| Crystal | Symmetry | Functional | Remark | Highest optical phonon frequency at Γ [cm⁻¹] |
|---|---|---|---|---|
| Co2CuGe4MnSc2 | C222, #21 | GGA-PBEsol | without LO-TO splitting | 336 |
| CsKH2S2 | Pm | GGA-PBEsol | without LO-TO splitting | 2569 |